First-principles data

crystal	space group	theory	quadrupole coupling size (V) [MHz]	highest NQR line (V) [MHz]	field gradient Vzz (Mn) [×10²¹ V/m²]	field gradient's asymmetry (Mn)	quadrupole coupling size (Mn) [MHz]	highest NQR line (Mn) [MHz]
TaVMn2Fe2Ge2	P-4m2	DFT-r2SCAN	2.48	0.532	1.57	0.51	12.5	3.58